DFT results

a NiAu2In(100) slab (space group I4/mmm) (t_film = 6.1 Å) was studied in GGA-PBEsol, where its workfunction equals 4.8 eV.

Within DFT-LDA, Zr_Nb in cubic perovskite BaNbO3 (space group Pm-3m) (25% Zr doping) is found to have a near-Fermi-level density of states (DOS, window half-width ≈ 0.4 eV) of 0.249 states/eV per atom.